First-principles data

## a 3-layer stack of BN in Ab Bc Ca stacking, sites lettered from the bottom, anions in capitals
DFT (LDA) results
remark: not checked against measurements
interlayer gap d between layers 1 and 2 from the bottom, measured between facing atomic planes: 3.228 angstrom
interlayer gap d between layers 2 and 3 from the bottom, measured between facing atomic planes: 3.228 angstrom

## a 3-layer stack of WS2 in AbA BcB CaC stacking, sites lettered from the bottom, anions in capitals
r2SCAN+rVV10 results
interlayer gap d between layers 1 and 2 from the bottom, measured between facing atomic planes: 3.130 angstrom
interlayer gap d between layers 2 and 3 from the bottom, measured between facing atomic planes: 3.130 angstrom

## a 6-layer stack of WSe2 in AbA BcB AbA BcB AbA BcB stacking, sites lettered from the bottom, anions in capitals
rev-vdW-DF2 results
remark: not checked against measurements
interlayer gap d between layers 1 and 2 from the bottom, measured between facing atomic planes: 3.183 angstrom
interlayer gap d between layers 2 and 3 from the bottom, measured between facing atomic planes: 3.183 angstrom
interlayer gap d between layers 3 and 4 from the bottom, measured between facing atomic planes: 3.185 angstrom
interlayer gap d between layers 4 and 5 from the bottom, measured between facing atomic planes: 3.183 angstrom
interlayer gap d between layers 5 and 6 from the bottom, measured between facing atomic planes: 3.185 angstrom

## a 5-layer stack of MoS2 in AbA BcB CbC BaB AcA stacking, sites lettered from the bottom, anions in capitals
r2SCAN+rVV10 results
interlayer gap d between layers 1 and 2 from the bottom, measured between facing atomic planes: 3.099 angstrom
interlayer gap d between layers 2 and 3 from the bottom, measured between facing atomic planes: 3.111 angstrom
interlayer gap d between layers 3 and 4 from the bottom, measured between facing atomic planes: 3.091 angstrom
interlayer gap d between layers 4 and 5 from the bottom, measured between facing atomic planes: 3.100 angstrom

## monolayer MoS$_2$ sandwiched between two WS$_2$ monolayers with the bottom-to-top stacking sequence AbA CaC AcA, stacking order: bottom → top, anions: uppercase, in-plane lattices: strained to match
optB86b-vdW results
remark: not checked against measurements
interlayer gap d between layers 1 and 2 from the bottom, measured between facing atomic planes: 3.056 angstrom
interlayer gap d between layers 2 and 3 from the bottom, measured between facing atomic planes: 3.068 angstrom